Task: estimate the r²SCAN+rVV10//rev-vdW-DF2 result for atomic I adsorbed on Ni/Si-terminated NiSi(111) precovered with 7.8 Ni per nm² (1.16 nm² cell) (remark: the same calculation in rev-vdW-DF2 missed its lab check on clean surfaces).
Answer: chemisorption or physisorption energy (negative if bound) -3.51 eV and shift in adsorption energy vs. the clean surface (positive if weaker) -0.60 eV

Q: What does r²SCAN+rVV10 give for SiMe2Cl2 adsorbed on bare monoclinic HfO2(-111) (non-dissociative adsorption, θ = 0.76 nm⁻²) (remark: not checked against measurements; at best metastable, as a reacted form is lower in r2SCAN+rVV10)?
A: The E$_{slab}$+ads − E$_{slab}$ − E$_{ads}$,free is -0.90 eV.

Q: What does RPBE//rev-vdW-DF2 give for Ir(CH$_2$CHCH$_2$)(CO)$_3$ on CO/Ir(111) at a precoverage of 5.6 CO/nm² (surface cell area 1.61 nm²) (remark: the same calculation in rev-vdW-DF2 missed its lab check on clean surfaces; a bond is so stretched that an adsorbate may be little more than its pieces; a ligand is bound by another atom than usual; an adsorbed state may be short-lived)?
A: The chemisorption or physisorption energy (negative if bound) is -0.48 eV.

Q: What does RPBE//rev-vdW-DF2 give for Ni(CH$_2$CHCH$_2$)$_2$ on nickel-terminated δ-Ni$_2$Si(100) (axes b < a < c) with a pre-existing chlorine coverage of 5.7 atoms per nm² (surface cell area 1.05 nm²) (remark: the same calculation in rev-vdW-DF2 missed its lab check on clean surfaces)?
A: The chemisorption or physisorption energy (negative if bound) is 0.59 eV.

Task: estimate the ωB97M-V//r²SCAN+rVV10 result for ZrCl$_4$ on fluorinated MgO(111) exposing 13.1 bridging F per 100 Å² (non-dissociative adsorption, θ = 1.09 nm⁻²) (remark: not checked against measurements).
Answer: E$_{slab}$+ads − E$_{slab}$ − E$_{ads}$,free -0.40 eV

Task: estimate the rev-vdW-DF2 result for CH$_3$NCH$_2$/Mo$_3$Si(110) (Si-terminated, Si precoverage 17.7 nm⁻²) (surface cell area 1.35 nm²) (remark: this method missed its lab check on clean surfaces; the search may have missed a lower arrangement of the layer).
Answer: chemisorption or physisorption energy (negative if bound) -2.07 eV and shift in adsorption energy vs. the clean surface (positive if weaker) -0.39 eV

Q: What does RPBE-D3//r²SCAN+rVV10 give for SiMe3(NMe2) adsorbed on α-quartz SiO2(0001) with 9.7 F per nm² (non-dissociative adsorption, θ = 0.70 nm⁻²) (remark: not checked against measurements)?
A: The E$_{slab}$+ads − E$_{slab}$ − E$_{ads}$,free is -0.10 eV.

Task: estimate the r²SCAN+rVV10//rev-vdW-DF2 result for (CH3)2NNH2 adsorbed on Co(0001) (remark: the same calculation in rev-vdW-DF2 missed its lab check).
Answer: chemisorption or physisorption energy (negative if bound) -1.51 eV and formation energy (gas-phase references: CH$_4$, NH$_3$, H$_2$) 2.24 eV